Q: What does r²SCAN give for Co13Zn3 (space group Amm2)?
A: The average Bader charge of Co is -0.02 e and the average Bader charge of Zn is 0.09 e.

Q: What does r2SCAN+rVV10 give for BaBr6LiSc (space group No. 163)?
A: The mh (∥ ab) is 7.6 mₑ and the hole effective mass along the c axis is 3.1 mₑ.

Q: What does r²SCAN give for Ta5Si3B (space group P63/mcm)?
A: The shear modulus of elasticity is 146 GPa, the Young's modulus is 362 GPa, the Poisson's ratio σ is 0.24, the ρ is 12.7 g cm⁻³, the inverse volume compressibility is 235 GPa and the universal anisotropic index is 0.01.

Task: estimate the r²SCAN result for Ba2Mg3Zn6 (space group No. 65).
Answer: shortest Zn–Zn bond length 2.44 Å, nearest-neighbour Mg–Zn distance 2.83 Å and nearest-neighbour Ba–Zn distance 3.53 Å

Task: estimate the r2SCAN+rVV10 result for AgSbTe (space group No. 12).
Answer: ε1 at 633 nm -2.1 and imaginary part of the relative permittivity at 633 nm 29

Task: estimate the r2SCAN+rVV10 result for Sr12As5N2 (space group C2/m).
Answer: 46 component of the elastic stiffness tensor in Voigt notation 2.9 GPa

Task: estimate the r²SCAN result for BaBiInO6Sr (space group No. 134).
Answer: theoretical min. direct gap (incl. SOC) 0.98 eV

Task: estimate the HSE result for K3CdF6 (space group P-1).
Answer: theoretical Eg 0.8 eV

Q: What does r²SCAN give for tetragonal palladium(II) oxide?
A: The absorptance averaged over the solar spectrum in the opaque limit is 63 %, the luminous transmittance T_lum for a 10 nm thin film is 33 %, the hyperbolic window width is 0.00 eV and the ⟨ε2^inter⟩ (800–2500 nm) is 1.8.

Task: estimate the r2SCAN+rVV10 result for Au3Cs2Sb4 (space group No. 69).
Answer: volume per atom 34 Å3/atom

Task: estimate the r2SCAN+rVV10 result for AsBrILa2 (space group No. 156).
Answer: nearest-neighbour La–As distance 3.02 Å, nearest-neighbour La–Br distance 3.09 Å and nearest-neighbour La–I distance 3.28 Å

Task: estimate the r2SCAN+rVV10 result for ordered La4Sb2.5As0.5 (space group No. 82).
Answer: La 5d partial density of states at the Fermi level per eV per La atom 1.54, La 4f partial density of states at the Fermi level per eV per La atom 0.15, Sb 5s partial density of states at the Fermi level per eV per Sb atom 0.010, Sb 5p partial density of states at the Fermi level per eV per Sb atom 0.18, As 4s partial density of states at the Fermi level per eV per As atom 0.010 and As 4p partial density of states at the Fermi level per eV per As atom 0.15

Task: estimate the r²SCAN result for L12 In3U.
Answer: imaginary part of the interband dielectric function at 0.5 eV 17, imaginary part of the interband dielectric function at 0.75 eV 23, imaginary part of the interband dielectric function at 1 eV 38, imaginary part of the interband dielectric function at 1.25 eV 31, imaginary part of the interband dielectric function at 1.5 eV 35 and imaginary part of the interband dielectric function at 2 eV 33

Q: What does r²SCAN give for Ni9Sb2Sn (space group No. 123)?
A: The theoretical band gap with SOC is 0.00 eV.

Q: What does r²SCAN give for CoPt2Sc4Zn (space group No. 166)?
A: The Sc 3d partial density of states at the Fermi level per eV per Sc atom is 0.38, the Co 3d partial density of states at the Fermi level per eV per Co atom is 0.16, the Pt 5d partial density of states at the Fermi level per eV per Pt atom is 0.16 and the Zn 3d partial density of states at the Fermi level per eV per Zn atom is 0.008.

Task: estimate the r2SCAN shifted to the HSE06 gap + spin-orbit coupling result for AgBiFr2I6 (space group No. 225).
Answer: long-wavelength limit of the optical refractive index n∞ 2.57, ion-clamped dielectric constant 6.60, refractive index at 589 nm 4.23, lowest photon energy with direct absorption coefficient α_dir ≥ 1 μm⁻¹ 1.87 eV, theoretical absorption threshold measured from the band-gap energy 0.71 eV and lowest photon energy with direct absorption coefficient α_dir ≥ 10 μm⁻¹ 2.03 eV